| Crystal | Symmetry | Case | Theory | Remark | Result |
|---|---|---|---|---|---|
| 6H-carborundum | - | Cr_Si | r2SCAN, against HSE06's band edges | - | donor transition level below the conduction band minimum 2.39 eV; acceptor energy level EA measured from the top of the valence band 2.64 eV; deepest defect level measured from the nearest band edge 0.52 eV |
| HfZr3O8 | I-42m | interstitial Ag | r2SCAN, against HSE06's band edges | - | donor transition level below the conduction band minimum 0.87 eV; deepest defect level measured from the nearest band edge 1.52 eV; acceptor energy level EA measured from the top of the valence band 4.95 eV |
| CuIn₂AsS₂ | No. 119 | Znᵢ | a hydrogen-like model (on r2SCAN's band mass) | a hydrogen-like estimate | donor transition level below the conduction band minimum 0.01 eV; deepest defect level measured from the nearest band edge 0.03 eV |
| ordered In₀.₂₅Al₀.₇₅N | No. 8 | In-site vanadium | r2SCAN, against HSE06's band edges | - | donor transition level below the conduction band minimum 1.07 eV; deepest defect level measured from the nearest band edge 1.46 eV |
| InGeSe₃ | No. 162 | Mgᵢ | a hydrogen-like model (on r2SCAN+rVV10's band mass) | a hydrogen-like estimate | donor transition level below the conduction band minimum 0.01 eV; deepest defect level measured from the nearest band edge 0.05 eV |
| Pb2Ti3O8 | C2/m | Fe on Ti's site | r2SCAN+rVV10, against HSE06's band edges | - | donor transition level below the conduction band minimum 2.15 eV; acceptor energy level EA measured from the top of the valence band 0.82 eV; deepest defect level measured from the nearest band edge 0.82 eV |
| Ag₂HgGeTe₂Se₂ | No. 5 | Beᵢ | a hydrogen-like model (on r2SCAN+rVV10's band mass) | a hydrogen-like estimate | donor transition level below the conduction band minimum 0.01 eV; deepest defect level measured from the nearest band edge 0.03 eV |
| AgCuHgSnSe4 | I-4 | interstitial Zn | a hydrogen-like model (on r2SCAN's band mass) | a hydrogen-like estimate | donor transition level below the conduction band minimum 0.00 eV; deepest defect level measured from the nearest band edge 0.01 eV |
| AgHg2BS4 | Pmn21 | Ge on S's site | r2SCAN, against HSE06's band edges | - | donor transition level below the conduction band minimum 0.73 eV; acceptor energy level EA measured from the top of the valence band 1.32 eV; deepest defect level measured from the nearest band edge 0.73 eV |
| Ca3Si2O7 | P21/c | V on Si's site | r2SCAN, against HSE06's band edges | - | donor transition level below the conduction band minimum 2.57 eV; acceptor energy level EA measured from the top of the valence band 4.92 eV; deepest defect level measured from the nearest band edge 2.57 eV; defect-related photoluminescence (PL) peak energy 2.23 eV; classical barrier for nonradiative carrier capture 0.91 eV |
| Cu₂HgSnSe₂S₂ | No. 5 | Hᵢ | a hydrogen-like model (on r2SCAN's band mass) | a hydrogen-like estimate | donor transition level below the conduction band minimum 0.00 eV; deepest defect level measured from the nearest band edge 0.00 eV |
| ordered Hf₀.₇₅Ti₀.₂₅O₂ | No. 121 | Y_Hf | r2SCAN, against HSE06's band edges | - | donor transition level below the conduction band minimum 4.50 eV; acceptor energy level EA measured from the top of the valence band 0.65 eV; deepest defect level measured from the nearest band edge 0.65 eV; defect-related photoluminescence (PL) peak energy 3.37 eV; classical barrier for nonradiative carrier capture 2.38 eV |
| N₃SO₂F (sulfuryl azide fluoride) | No. 9 | As_S | r2SCAN+rVV10, against HSE06's band edges | - | donor transition level below the conduction band minimum 5.18 eV; acceptor energy level EA measured from the top of the valence band 2.36 eV; deepest defect level measured from the nearest band edge 2.36 eV; defect-related photoluminescence (PL) peak energy 2.71 eV; classical barrier for nonradiative carrier capture 1.85 eV |
| ordered Ba₀.₈₇₅Sr₀.₁₂₅TiO₃ | No. 107 | Naᵢ | a hydrogen-like model (on r2SCAN's band mass) | a hydrogen-like estimate | donor transition level below the conduction band minimum 0.00 eV; deepest defect level measured from the nearest band edge 0.00 eV |
| MgZn₂S₃ | No. 36 | Hᵢ | r2SCAN, against HSE06's band edges | - | donor transition level below the conduction band minimum 1.53 eV; deepest defect level measured from the nearest band edge 1.53 eV; acceptor energy level EA measured from the top of the valence band 2.30 eV; formation energy of interstitial H⁺ with the Fermi level at the valence band maximum 0.13 eV |
| BeCdSi₂As₄ | No. 82 | Rh_Si | r2SCAN, against HSE06's band edges | - | donor transition level below the conduction band minimum 1.33 eV; acceptor energy level EA measured from the top of the valence band 0.92 eV; deepest defect level measured from the nearest band edge 0.87 eV |
| orthorhombic dibismuth triselenide | - | Sn_Bi | r2SCAN+rVV10, against HSE06's band edges | - | donor transition level below the conduction band minimum 0.85 eV; acceptor energy level EA measured from the top of the valence band 0.68 eV; deepest defect level measured from the nearest band edge 0.68 eV; defect-related photoluminescence (PL) peak energy 0.52 eV |
| Mg3CdS4 | P-43m | Mo on Mg's site | r2SCAN, against HSE06's band edges | - | donor transition level below the conduction band minimum 0.75 eV; acceptor energy level EA measured from the top of the valence band 3.02 eV; deepest defect level measured from the nearest band edge 1.67 eV |
| K2NiF4-type Ca2SiO4 | I4/mmm | interstitial N | r2SCAN, against HSE06's band edges | - | donor transition level below the conduction band minimum 4.64 eV; acceptor energy level EA measured from the top of the valence band 3.01 eV; deepest defect level measured from the nearest band edge 3.01 eV |
| ZnHfN₂ | No. 156 | Seᵢ | r2SCAN, against HSE06's band edges | - | donor transition level below the conduction band minimum 2.15 eV; acceptor energy level EA measured from the top of the valence band 2.42 eV; deepest defect level measured from the nearest band edge 1.20 eV |
| CaTi₂O₅ | No. 59 | Sb_Ti | r2SCAN, against HSE06's band edges | - | donor transition level below the conduction band minimum 1.12 eV; acceptor energy level EA measured from the top of the valence band 3.71 eV; deepest defect level measured from the nearest band edge 1.12 eV |
| ZnBeGe2N4 | I-4 | Rh on Ge's site | r2SCAN, against HSE06's band edges | - | donor transition level below the conduction band minimum 2.15 eV; acceptor energy level EA measured from the top of the valence band 2.73 eV; deepest defect level measured from the nearest band edge 1.68 eV |
| wurtzite-stannite Cu₂HgGeS₄ | - | Cᵢ | r2SCAN, against HSE06's band edges | - | donor transition level below the conduction band minimum 1.04 eV; deepest defect level measured from the nearest band edge 0.15 eV |
| GeAs₄Se₇ | No. 164 | Sb_Ge | a hydrogen-like model (on r2SCAN+rVV10's band mass) | a hydrogen-like estimate | donor transition level below the conduction band minimum 0.00 eV; deepest defect level measured from the nearest band edge 0.00 eV |